First-principles data

## Ga2AlBN4 (space group R3m, No. 160)
PBEsol results
transverse elastic wave velocity in the polycrystal: 4.092 km/s
ΘD (elastic): 638.7 K

## Ca2MgPAs (space group Cmc21, No. 36)
r2SCAN results
transverse elastic wave velocity in the polycrystal: 3.450 km/s
ΘD (elastic): 391.4 K

## Ba2SrCa3As6 (space group R32, No. 155)
optB88-vdW results
transverse elastic wave velocity in the polycrystal: 2.435 km/s
ΘD (elastic): 256.1 K

## AgMnInS3 (space group P1)
r2SCAN results
transverse elastic wave velocity in the polycrystal: 1.878 km/s
ΘD (elastic): 220.2 K

## Cu2AlGaCl8 (space group C2, No. 5)
PET-OMat-S (machine-learned potential) results
transverse elastic wave velocity in the polycrystal: 1.433 km/s
ΘD (elastic): 155.3 K

## GaPS2Se2 (space group C2, No. 5)
LDA results
transverse elastic wave velocity in the polycrystal: 2.147 km/s
ΘD (elastic): 250.5 K

## ScInSe3 (space group P21/m, No. 11)
r2SCAN results
transverse elastic wave velocity in the polycrystal: 1.673 km/s
ΘD (elastic): 183.3 K

## Ta4NbMo2 (space group Cmmm, No. 65)
PET-OMat-S (machine-learned potential) results
transverse elastic wave velocity in the polycrystal: 2.302 km/s
ΘD (elastic): 293.8 K

## AlV3O6 (space group R3, No. 146)
PBEsol results
remark: not the ground state
transverse elastic wave velocity in the polycrystal: 3.436 km/s
ΘD (elastic): 523.8 K

## Ba2SnPbO6 (space group R3, No. 146)
MACE-MPA-0 (machine-learned potential) results
transverse elastic wave velocity in the polycrystal: 2.136 km/s
ΘD (elastic): 274.3 K

## Ga4PAsSb2 (space group I-4, No. 82)
PBEsol results
transverse elastic wave velocity in the polycrystal: 2.701 km/s
ΘD (elastic): 306.5 K

## Cu8Co (space group I4/mmm, No. 139)
PBEsol results
transverse elastic wave velocity in the polycrystal: 2.600 km/s
ΘD (elastic): 388.2 K

## Cs2KSc3Te6 (space group C2/m, No. 12)
PBEsol results
transverse elastic wave velocity in the polycrystal: 1.934 km/s
ΘD (elastic): 198.3 K

## Ba3Sr3P3ICl2 (space group Cm, No. 8)
PET-OMat-S (machine-learned potential) results
transverse elastic wave velocity in the polycrystal: 1.976 km/s
ΘD (elastic): 199.5 K

## HgZn4Se4Te (space group Imm2, No. 44)
LDA results
transverse elastic wave velocity in the polycrystal: 2.034 km/s
ΘD (elastic): 235.0 K

## LiAlS2O8 (space group C2/m, No. 12)
PBEsol results
transverse elastic wave velocity in the polycrystal: 3.404 km/s
ΘD (elastic): 500.8 K

## CuHg2BSe2S2 (space group Pmn21)
r2SCAN results
transverse elastic wave velocity in the polycrystal: 1.936 km/s
ΘD (elastic): 234.6 K

## HfTi2Rh3Ni2B (space group Amm2)
MACE-MPA-0 (machine-learned potential) results
transverse elastic wave velocity in the polycrystal: 2.680 km/s
ΘD (elastic): 376.4 K

## MgZn3Se2Te2 (space group Amm2, No. 38)
PBEsol results
transverse elastic wave velocity in the polycrystal: 2.061 km/s
ΘD (elastic): 231.4 K

## Li2SiTe3 (space group Cc, No. 9)
PBEsol results
transverse elastic wave velocity in the polycrystal: 1.335 km/s
ΘD (elastic): 146.1 K

## ZnCd2HgS3Se (space group Pm, No. 6)
SevenNet-l3i5 (machine-learned potential) results
transverse elastic wave velocity in the polycrystal: 1.714 km/s
ΘD (elastic): 194.7 K

## Pb4SeS3 (space group Pm-3m, No. 221)
PET-OMAD-S (machine-learned potential) results
transverse elastic wave velocity in the polycrystal: 1.767 km/s
ΘD (elastic): 197.3 K

## BaBi (space group C2/m)
PBEsol results
transverse elastic wave velocity in the polycrystal: 1.340 km/s
ΘD (elastic): 130.0 K

## MgCd5S4TeSe (space group Cm)
SevenNet-0 (machine-learned potential) results
transverse elastic wave velocity in the polycrystal: 1.759 km/s
ΘD (elastic): 194.5 K

## FrCsRb2Pt2H4 (space group Amm2, No. 38)
PET-MAD-S 1.6 (machine-learned potential) results
transverse elastic wave velocity in the polycrystal: 0.998 km/s
ΘD (elastic): 113.4 K

## Y2Pt2Ni (space group Immm, No. 71)
PBEsol results
transverse elastic wave velocity in the polycrystal: 1.715 km/s
ΘD (elastic): 215.3 K

## Cd2Zn2SeS3 (space group C2, No. 5)
LDA results
transverse elastic wave velocity in the polycrystal: 2.258 km/s
ΘD (elastic): 269.1 K

## Al3AsSb2 (space group P3m1)
PBEsol results
transverse elastic wave velocity in the polycrystal: 2.770 km/s
ΘD (elastic): 305.5 K

## Zr8Pt2CuNi (space group I4/mmm, No. 139)
EAM (force field) results
transverse elastic wave velocity in the polycrystal: 1.965 km/s
ΘD (elastic): 244.5 K

## Zr6In3CAs2 (space group Cm, No. 8)
MACE-MPA-0 (machine-learned potential) results
transverse elastic wave velocity in the polycrystal: 2.590 km/s
ΘD (elastic): 311.3 K

## Hg4As5P3 (space group P1)
PET-OMat-S (machine-learned potential) results
transverse elastic wave velocity in the polycrystal: 1.759 km/s
ΘD (elastic): 194.3 K

## Rb3AlGa2O6 (space group C2/m, No. 12)
PBEsol results
transverse elastic wave velocity in the polycrystal: 3.314 km/s
ΘD (elastic): 471.3 K